DFT results

Q: What does r²SCAN give for an O atom (bonded to 2 In, 1 Ga and 1 Zn; 3.34 Å from the defect) at interstitial H (charge -1; as a hydroxyl; nearest metals Zn at 2.3 Å, Ga at 2.4 Å, Zn at 2.6 Å, Ga at 2.7 Å and Zn at 2.7 Å) in amorphous InGaZnO4 (remark: not checked against measurements; a learned potential made the glass; the structure isn't a minimum in HSE06; it may ionize in a larger cell; metals trap two of the electrons, and in HSE06 such forms are almost never as stable as charge +1; includes a lasting rearrangement of the glass; without the cell's charged background, about 0.2 eV higher per unit of positive charge; with the core hole its sign may differ)?
A: The initial-state ΔBE(O 1s) vs. the O mean in the defect-free film is -0.34 eV and the O 1s binding energy shift without final-state effects, relative to the same atom in the absence of the defect is -0.01 eV.